First-principles data

* cubic intermetallic GdMgAu$_{2}$ (Fm$\bar{3}$m, #225): DFT (PBE) magnetization M 0.00 μB/atom
* monoclinic strontium nickel oxide (Sr$_{2}$Ni$_{3}$O$_{8}$) (C2/m, #12): r2SCAN+rVV10 computed band gap E$_{g}$ 0.89 eV
* Sc2Fe3Si (P63/mmc): r2SCAN meta-GGA E$_{f}$ -0.43 eV per atom
* orthorhombic ReNF (Pca2$_{1}$, #29), non-spin-polarized: r2SCAN meta-GGA K$_{0}$ 193 GPa
* orthorhombic tantalum niobium tungsten boride (Ta$_{3}$NbWB$_{5}$) (Amm2, #38): DFT (PBE) mean atomic volume 11.2 Å³ per atom
* monoclinic HfClF$_{3}$ (P2$_{1}$/c, #14): r2SCAN+rVV10 mass density 4.64 g/cm³, decomposition energy ΔE$_{d}$ (compound minus competing phases) 130 meV/atom, atomisation energy per atom 5.63 eV per atom
* monoclinic tantalum niobium nitride (Ta$_{3}$Nb$_{5}$N$_{12}$) (Pm, #6): r2SCAN meta-GGA mean atomic volume 10.0 Å³ per atom
* Rb2KLuF6 (No. 225): r2SCAN meta-GGA mean atomic volume 19.7 Å³ per atom
* elpasolite Cs$_{2}$NaLuF$_{6}$: r2SCAN0 computed smallest direct band-gap energy E$_{g}$,dir 10.33 eV, mass density 5.37 g/cm³, decomposition energy ΔE$_{d}$ (compound minus competing phases) -28 meV/atom
* cubic Mn(CN)$_{2}$ (P$\bar{4}$3m, #215): r2SCAN+rVV10 E$_{f}$ 0.15 eV per atom [measured: Mn(CN)2 (Pn-3m): formation enthalpy = 60.7 kJ/mol (single crystal, 298 K)]
* orthorhombic cesium zinc scandium selenide (CsZnScSe$_{3}$) (Cmcm, #63): HSE06 hybrid DFT computed band gap E$_{g}$ 2.64 eV
* monoclinic silver tin telluride (Ag$_{2}$SnTe$_{2}$) (P2/c, #13): r2SCAN+rVV10 E$_{f}$ -0.14 eV per atom